First-principles data

Formula & Space group & Case & Theory & off-diagonal share of the phonon thermal conductivity at 300 K from r2SCAN Boltzmann transport with one atomic species assigned a different mass [%] & 4-phonon to total scattering rate ratio τ_4ph⁻¹/τ_tot⁻¹ for heat-carrying modes with one element's mass rescaled (phonon BTE, r2SCAN, 300 K) [%] & Phonon MFP at 50% κ_L accumulation at 300 K from the r2SCAN BTE with the atomic mass of one element modified [nm] & r2SCAN phonon thermal conductivity in the a direction at 300 K from Boltzmann transport theory with one element's mass artificially altered [W m⁻¹ K⁻¹] & b-axis lattice thermal conductivity at 300 K (BTE, r2SCAN) with the atomic mass of one element changed [W m⁻¹ K⁻¹] & κ_L along c at 300 K (r2SCAN BTE, mass of one atomic species changed) [W m⁻¹ K⁻¹] \\
\hline
Cd2MgS3 & Cmc21 & temperature: 300, mass of: Cd, mass: 65.4 & Boltzmann equation in r2SCAN, with Cd's mass set to 65.4 & 1.44 & 15.1 & 190.9 & 7.67 & 8.30 & 8.99 \\